{"compound": "ScGa2MoO6", "space_group": "C2/c", "method": "r²SCAN+U", "volume per atom [A^3/atom]": 11.9}
{"compound": "Ca2Pd3CuSn4", "space_group": "P-4m2", "method": "r²SCAN", "absorption cross section per unit volume of a small sphere in water from 400 to 700 nm [μm²/μm³]": 34, "absorption cross section per unit volume of a small sphere in water from 700 to 1350 nm [μm²/μm³]": 4.5}